Calculated properties

## tantalum nitride (P-6m2), freestanding 2.94 nm (11-20) film, 20-layer slab at 300 K, current in the [1-100] direction
PBEsol on rescaled r2SCAN geometries results
remark: not checked against measurements
ballistic Landauer conductance per unit width at μ − E_F = -0.2 eV: 5.11 G₀/nm
ballistic Landauer conductance per unit width at μ − E_F = -0.1 eV: 4.65 G₀/nm
ballistic Landauer conductance per unit width at μ − E_F = +0.1 eV: 4.38 G₀/nm
ballistic Landauer conductance per unit width at μ − E_F = +0.2 eV: 4.89 G₀/nm

## an extra Hf atom in amorphous Cu50Ta50, relaxed from the largest voids, mean over sites
r2SCAN results
remark: not checked against measurements; a learned potential made the glass; some hops end in hardly any well
solution energy at the saddle point of the lowest-barrier hop, relative to bulk Hf: 1.83 eV

## amorphous In-Zn-O with In:Zn = 1:1, O atom (bonded to 2 In and 2 Zn; 2.89 Å from the defect) at an O vacancy (charge 0; the missing O was bonded to 1 In and 2 Zn; nearest metals Zn at 1.4 Å, Zn at 1.7 Å, In at 1.9 Å, Zn at 3.4 Å and Zn at 3.5 Å)
LAK on r2SCAN geometries results
remark: such values missed their lab check; a learned potential made the glass; the sign means little, as η is near 1
¹⁷O QCC (C_Q): 1.02 MHz

## C-type yttrium oxide, substitutional silicon on the yttrium site paired with the oxygen vacancy, defect charge +2, S = 1/2, Y position (6 × O, d_avg = 2.28 Å), ~C1 point symmetry
r2SCAN on HSE06 geometries results
total spin-up minus spin-down population of the O atoms: 0.32 electrons
total spin-up minus spin-down population of the Si atoms: 0.01 electrons
total spin-up minus spin-down population of the Y atoms: 0.67 electrons

## trimolybdenum silicide (Pm-3n), Re impurity, Δμ_i ≤ 0 and vacancy E_f ≥ 0 as the only bounds on the rich limits, no limits from other compounds
RPBE on r2SCAN geometries results
remark: not checked against measurements
equilibrium interstitial diffusion activation energy Q in the Mo-rich limit, measured from its lowest-energy site: 7.83 eV
equilibrium interstitial diffusion activation energy Q in the Si-rich limit, measured from its lowest-energy site: 8.24 eV

## gas-phase conversion of Ga(CH3)I2 to GaI3 via protonolysis by HI with release of CH4
r2SCAN-D4//ωB97X-D3(BJ) results
remark: the same calculation in ωB97M-V missed its lab check on activation energies
enthalpy barrier at 298 K with respect to the free reactants on the singlet potential energy surface: 33.2 kJ/mol

## a Si vacancy near the interface of pseudomorphic Si on Si0.75Ge0.25(001), 2.1 Å into the Si0.75Ge0.25 from interface 1, at a site bonded to 4 Si
HSE06 results
remark: one site in one model
M_tot (spin) for charge state +2: 0.00 μ_B
shortest Si···Si separation across the vacancy, charge state +2: 3.88 Å

## dissociation of adsorbed RhH(CO)4 into adsorbed Rh(CO)4 and H on CO-precovered Rh(111) (6.0 CO per nm²), 1.01 nm² surface supercell
harmonic transition-state theory on RPBE//rev-vdW-DF2 results
remark: a ligand is bound by another atom than usual; an adsorbed state may be short-lived; it may split as it lands; the layer rearranges into a higher form than its reference, and a lower one may exist
decadic logarithm of the forward rate coefficient in s⁻¹ at 200 °C: 10.7
decadic logarithm of the forward rate coefficient in s⁻¹ at 300 °C: 11.1
decadic logarithm of the forward rate coefficient in s⁻¹ at 400 °C: 11.4

## copper dialuminide (I4/mcm), interstitial O paired with W substituting for Al, structure: θ phase, supercell size: 96 sites
PBEsol on rescaled r2SCAN geometries results
remark: not checked against measurements; the interaction reaches far, so further shells and periodic images may matter
E_bind for the most energetically favourable geometry found (positive if bound): 0.164 eV

## missing O atom near the interface of amorphous La2O3 with amorphous HfO2, at a depth of 5.4 Å in amorphous HfO2 from interface 1, 3-fold coordinated by Hf
HISS results
remark: one site in one model; a metastable level in HSE06; the glass itself may hold the carrier; not converged with the cell's size; a lower structure may be missing; the same calculation in HSE06 missed its lab check
trap energy E_T − E_V for the +2/+1 transition, with respect to the a-La2O3 valence band: 4.70 eV

## monoclinic HfO2 (P21/c), Si on Hf's site next to Zr on Hf's site, charge +1, spin 1/2, about C1 symmetry, nucleus: Hf with 7 O at 2.05 to 2.23 Å, 2.18 Å from the atom with the most spin
PBEsol on HSE06 geometries results
remark: the isotropic part lacks core polarization
isotropic component of the ¹⁷⁷Hf hyperfine tensor: -7.99 MHz
¹⁷⁷Hf dipolar HFC A_dip (A∥ = A_iso + 2A_dip): 0.39 MHz

## zinc-blende ZnS, substitutional silver on the zinc site paired with a hydrogen interstitial defect, charge 0, C3v symmetry, local vibrational mode: the highest of 4, mainly a stretch of S-H
r2SCAN results
deuterium isotopic shift Δν in the harmonic approximation (D substituted for the defect H): -658.8 1/cm
ratio of harmonic wavenumbers before and after replacing the H atom in the defect with deuterium: 1.393
harmonic isotope shift for ³²S → ³⁴S at an S atom 1.37 Å from the defect's H: -2.1 1/cm